DFT results

Q: What does DFT (PBEsol) give for Ge5Sb3 in Pm-3m?
A: The volume per atom is 22.5 Å³ per atom.

Q: What does PBEsol+SOC give for WIr2Cu in I4/mmm?
A: The N(E) within ~0.2 eV of EF is 0.456 states/eV per atom.